Q: What does LDA give for Ti2WB2(100) in P4/mbm (d_slab = 12.0 Å)?
A: The density of states within about 0.2 eV of the Fermi level is 0.604 states/eV per atom.

Q: What does optB88-vdW give for LaAu2GaSn in P4/nmm?
A: The density of states within about 0.2 eV of the Fermi level is 0.401 states/eV per atom.

Task: estimate the PBEsol result for a thin film exposing the (110) face of Hf5RuRh4 (around 9 Å in thickness).
Answer: density of states within about 0.2 eV of the Fermi level 0.589 states/eV per atom

Task: estimate the r2SCAN+D3(BJ) result for a sheet of Ta5Te2 in I4/mmm (1 layer).
Answer: density of states within about 0.2 eV of the Fermi level 0.598 states/eV per atom

Q: What does r2SCAN give for a thin film exposing the (110) face of Ba2Zn (ca. 12 Å thick, outermost barium exchanged for strontium)?
A: The density of states within about 0.2 eV of the Fermi level is 0.955 states/eV per atom.

Q: What does vdW-DF-cx give for CaIr2B2 in Fddd?
A: The density of states within about 0.2 eV of the Fermi level is 0.168 states/eV per atom.

Q: What does LDA give for the (010) surface of MoSi3C4 in Cm (4.6 Å film)?
A: The density of states within about 0.2 eV of the Fermi level is 0.218 states/eV per atom.

Q: What does r2SCAN give for MgY3Ir2RhZn2 in Amm2?
A: The density of states within about 0.2 eV of the Fermi level is 0.493 states/eV per atom.

Task: estimate the rVV10 result for a freestanding sheet of TaPt2S3Se3 in Cm (2 monolayers).
Answer: density of states within about 0.2 eV of the Fermi level 0.526 states/eV per atom

Q: What does HISS give for MgHf4In5 in P4/mmm?
A: The density of states within about 0.2 eV of the Fermi level is 0.383 states/eV per atom.

Task: estimate the r2SCAN result for the (100) surface of NbWB in Cmcm (6.5 Å film).
Answer: density of states within about 0.2 eV of the Fermi level 0.639 states/eV per atom

Q: What does HSE06 give for the (110) surface of Pt2AuZn3 in P4/mmm (4.0 Å film)?
A: The density of states within about 0.2 eV of the Fermi level is 0.326 states/eV per atom.

Task: estimate the HSE06 result for LaPdGeN in P4/nmm.
Answer: density of states within about 0.2 eV of the Fermi level 0.315 states/eV per atom

Task: estimate the optB88-vdW result for the (100) surface of BaNiGe in Pnma (11.7 Å film).
Answer: density of states within about 0.2 eV of the Fermi level 0.796 states/eV per atom

Task: estimate the r2SCAN+rVV10 result for Cr2CoB2(101) in P4/mbm (d_slab = 6.5 Å).
Answer: density of states within about 0.2 eV of the Fermi level 0.573 states/eV per atom, spin polarisation near the Fermi level 39.68 % and largest spin moment on one atom 3.109 μB

Task: estimate the r2SCAN result for RhAl6Ge2 in P-62m.
Answer: density of states within about 0.2 eV of the Fermi level 0.174 states/eV per atom

Q: What does PBEsol give for trinickel phosphide in Cmcm?
A: The density of states within about 0.2 eV of the Fermi level is 0.431 states/eV per atom.

Task: estimate the PBEsol result for L21 VNi2Al(110) (d_slab = 8.1 Å).
Answer: density of states within about 0.2 eV of the Fermi level 1.015 states/eV per atom

Q: What does r2SCAN give for La4Y4Sc in I4/mmm?
A: The density of states within about 0.2 eV of the Fermi level is 1.653 states/eV per atom.

Task: estimate the r2SCAN result for a (10-10) film of Zr6AlAs2 (about 13 Å thick (on the ordered crystal's own axes), with Sc for the outermost Zr).
Answer: density of states within about 0.2 eV of the Fermi level 0.700 states/eV per atom

Q: What does r2SCAN give for BaPdZnSb2(110) in P4/nmm (d_slab = 4.8 Å) (remark: doubtful)?
A: The density of states within about 0.2 eV of the Fermi level is 0.681 states/eV per atom.

Q: What does r2SCAN+D3(BJ) give for the (100) surface of ScPdAuAg in I-4m2 (4.0 Å film) (remark: doubtful)?
A: The density of states within about 0.2 eV of the Fermi level is 0.439 states/eV per atom.

Q: What does HSE06 give for Ti4CuGaN2(11-20) in P-6m2 (d_slab = 4.4 Å)?
A: The density of states within about 0.2 eV of the Fermi level is 0.537 states/eV per atom.

Q: What does optB88-vdW give for calcium iridate(0001) in R-3 (d_slab = 14.5 Å)?
A: The density of states within about 0.2 eV of the Fermi level is 0.550 states/eV per atom, the spin polarisation near the Fermi level is -58.03 % and the largest spin moment on one atom is 0.630 μB.

Q: What does BEEF-vdW give for HfTiN2(11-20) in R-3m (d_slab = 9.3 Å)?
A: The density of states within about 0.2 eV of the Fermi level is 0.464 states/eV per atom.

Task: estimate the r2SCAN-L result for a (111) film of TiRh3 (about 13 Å thick).
Answer: density of states within about 0.2 eV of the Fermi level 0.999 states/eV per atom

Q: What does r2SCAN give for Ti4Ni2P3(010) in Amm2 (d_slab = 16.1 Å)?
A: The density of states within about 0.2 eV of the Fermi level is 0.591 states/eV per atom.

Q: What does r2SCAN+rVV10 give for MgLa2Co2(010) in Immm (d_slab = 5.7 Å)?
A: The density of states within about 0.2 eV of the Fermi level is 0.738 states/eV per atom.

Q: What does r2SCAN give for Zr3N2(11-20) in R3m (d_slab = 4.8 Å)?
A: The density of states within about 0.2 eV of the Fermi level is 0.777 states/eV per atom.

Task: estimate the HISS result for HfNb2CN2 in I4mm.
Answer: density of states within about 0.2 eV of the Fermi level 0.222 states/eV per atom

Task: estimate the r2SCAN+SOC result for Heusler YCu2In(110) (d_slab = 6.9 Å).
Answer: density of states within about 0.2 eV of the Fermi level 0.549 states/eV per atom

Q: What does vdW-DF3-opt1 give for MgTaIr2 in P4/mmm?
A: The density of states within about 0.2 eV of the Fermi level is 0.604 states/eV per atom and the mean Fermi velocity is 5.447 10⁵ m/s.